Simulation summary

crystal & space group & case & method & work function [eV] & measured \\
\hline
tetragonal Ba-Al-Sn compound BaAl2Sn2(100) surface & P4/nmm & 10.1 Å film & r2SCAN meta-GGA & 3.67 & - \\
monoclinic Sc-Cu-Zn compound Sc2Cu2Zn3(100) surface & C2/m & 4.2 Å film & vdW-DF3-opt1 & 3.65 & - \\
monoclinic La-Pt-Sn compound La2PtSn2(010) surface & C2/m & 7.0 Å film & r²SCAN+rVV10 & 3.56 & - \\
rhodium monoarsenide (RhAs) & - & thin film exposing the (100) face, about 11 Å thick & SOGGA & 4.87 & - \\
CaZr4Zn5 & P4/mmm & (110) surface, 9.5 Å film & HSE06 hybrid DFT & 3.86 & - \\
monoclinic RaN2 (radium nitride) & C2/c & (010)-oriented surface, 6.7 Å film & DFT (PBEsol) & 1.86 & - \\
tetragonal SrLaSi4 (strontium lanthanum silicide) & I-4m2 & (100)-oriented surface, 8.7 Å film & HISS+SOC & 3.32 & - \\
monoclinic aluminum antimonide (AlSb) & Cm & (010)-oriented surface, 8.0 Å film & HISS & 4.64 & AlSb (zincblende, F-43m): work function = 4.86 eV \\